Simulation summary

NbMo [Fd-3m], (001) surface, 12.8 Å film by DFT-HSE06 => computed band gap Eg 0.00 eV
Pt2RhRu3(11-20) surface [P3m1, trigonal], t_film = 4.1 Å by DFT-PBEsol => computed band gap Eg 0.00 eV
HfNbTi3C5 [I4mm], (110) surface, 4.4 Å film by DFT-HSE06 => computed band gap Eg 0.00 eV
NaSO2(001) surface [P2/c, monoclinic], t_film = 14.4 Å by DFT-HSE06 => computed band gap Eg 0.00 eV
Fe9Y2Lu [R-3m, rhombohedral] by N12 => computed band gap Eg 0.00 eV
L21 SnCo2Ti(110) surface, t_film = 4.2 Å by DFT-PBEsol => computed band gap Eg 0.00 eV
NiPdPtMo(110) surface [P4mm, tetragonal], t_film = 7.7 Å by HISS+SOC => computed band gap Eg 0.00 eV
Ru2Co3Ni [P3m1], (11-20) surface, 7.8 Å film by HSEsol => computed band gap Eg 0.00 eV